Simulation summary

r²SCAN ΔSCF on r²SCAN+rVV10 geometries predicts that a surface Ni atom (bonded to 4 Si, and to C and Al of the adsorbate; 0.3 Å above the adsorbate-free surface's top heavy atom) beside intact adsorbed AlMe2Cl on bare Pnma-NiSi(010) (shortest cell edge along b) (at a coverage of 0.89/nm²) (remark: its lab check passed, but had no case like this; the thin slab distorts; the surface is metastable, as it has a lower form; at best metastable, as a reacted form is lower) has a core-level Ni 2p3/2 binding-energy shift (relative to the substrate's own line) of -0.61 eV, an initial-state part of the Ni 2p3/2 shift (relative to the substrate's own line) of -0.62 eV and a final-state (screening) part of the Ni 2p3/2 shift (relative to the substrate's own line) of 0.01 eV.